We ran v2-sregTM on NbWGe2Si2 [C2/m, monoclinic] (at 5 GPa) and found that its calculated band gap is 0.00 eV.
When Co4Pd3Ni3 intermetallic [P3m1, trigonal] (+1% uniaxial strain along [11-20]) is calculated with HSE, the calculated band gap is 0.00 eV.
When ordered ZnSiP1.5Sb0.5 [C2, monoclinic] (on the lattice of Zn2Si2As3Sb) is calculated with HSEsol, the calculated band gap is 1.51 eV.
When B2 RuGa [Pm-3m] (-1.5% biaxial strain in the (001) plane) is calculated with GW (G₀W₀@PBEsol), the calculated band gap is 0.00 eV.
When Ti6C3S2 [C2/m, monoclinic] (+2% biaxial strain in the (100) plane, other dimensions held) is calculated with GGA-PBEsol, the calculated band gap is 0.00 eV.
Experiment gives ScCu (Pm-3m) a band gap of 0 eV (CsCl type, a metal, no gap). We ran SCAN on B2 ScCu [Pm-3m] and found that its calculated band gap is 0.00 eV.
When titanium vanadium nitride (Ti3V2N4) [C2/m, monoclinic] (at 16 GPa) is calculated with GGA-PBEsol, the calculated band gap is 0.00 eV.
We ran r²SCAN on vanadium titanium carbide (VTi5C6) [C2/m, monoclinic] (+1.5% biaxial strain in the (100) plane, other dimensions held) and found that its calculated band gap is 0.00 eV.